Computed values

compound  symmetry  case  functional  remark  result
gaseous Rh(O)H  -  name: hydridooxorhodium  binary-encounter-Bethe (BEB) theory on Hartree-Fock orbitals with an ωB97M-V threshold  not checked against measurements; Hartree-Fock's electronic state may differ from DFT's  Maxwell-averaged electron ionisation rate coefficient ⟨σv⟩ at Te = 2 eV 2e-16 m³/s; Maxwell-averaged electron ionisation rate coefficient ⟨σv⟩ at Te = 3 eV 1.5e-15 m³/s; Maxwell-averaged electron ionisation rate coefficient ⟨σv⟩ at Te = 5 eV 9.4e-15 m³/s; Maxwell-averaged electron ionisation rate coefficient ⟨σv⟩ at Te = 10 eV 4.7e-14 m³/s
wurtzite-type GaN with boron substituted on 16.7% of the cation sites  -  stress-free, Ga40B8N48 SQS supercell, one configuration  r²SCAN+rVV10  -  volume per cation 20.57 Å3; ratio of lattice constants c/a 1.641; average internal parameter u 0.3784
R3m InGaZnO4 with 11.1% of the In atoms replaced by Sn (1.4×10²¹ cm⁻³)  -  non-SOC calculation, crystal with distinct Ga and Zn layers, ordered array of charge-neutral dopants, undoped lattice constants from r2SCAN  TASK on r²SCAN geometries  not checked against measurements  Fermi level relative to the conduction band minimum in the rigid-band model of the undoped host with the same number of electrons 1.249 eV; rigid-band density of states at the Fermi level of the undoped host at the same electron concentration 2.1e+21 per eV per cm³
β-Si3N4  P63/m  B on Si's site next to a vacancy of N, charge +1, spin 1/2, on the N site with 3 Si at a mean 1.73 Å, about Cs symmetry, nucleus: Si with 3 N at 1.69 to 1.70 Å, with the most spin, mean of 2 alike  r²SCAN on HSE06 geometries  this charge is never the stable one  integrated spin magnetization in the atom's Voronoi volume 0.304 electrons
otherwise H-covered Si(001)-2×1  -  reaction AsH2* + H* → AsH* + H2(g) (elimination from an adsorbed fragment; the group's H leaves with the other site's H) at the two atoms of one dimer (Ge-AsH2 and Ge-H), 2.36 nm² cell  RPBE//r²SCAN+rVV10  not checked against measurements  reaction energy to separated products at the most favorable site found 0.69 eV
the aqueous cleavage of the Si-C bond of Si(OH)3-CH2SiH3 (a cluster model of SiC or SiCO) by HF  -  3 further explicit waters, etchant at 1 mol/L, dissociative path  LC-ωPBE-D3(BJ)/SMD//B3LYP-D4  this method missed its lab check  largest free energy barrier at 25 °C measured from the reactants or any preceding minimum 157.5 kJ/mol; log10 of the Eyring rate constant per bond (s⁻¹) at 25 °C and 1 M etchant -14.8
As substituting for Si at the Σ5 (001) twist grain boundary in diamond-cubic Si  -  substituting for Si 1.9 Å from the boundary plane, charge +1, one solute atom per 1.48 nm²  r²SCAN  not checked against measurements; no finite-size charge correction  segregation energy from substitutional solution in bulk silicon (negative when the solute is bound) -0.17 eV
the aqueous conversion of [Ru(OH)3(H2O)3]⁺ (octahedral, triplet) to [Ru(OH)3(H2O)2]⁺ (trigonal bipyramidal, singlet)  -  balanced by liquid water  LC-ωPBE-D3(BJ)/SMD//B3LYP-D4 with no outer waters  not checked against measurements  standard free energy change ΔG° at 25 °C -4.1 kJ/mol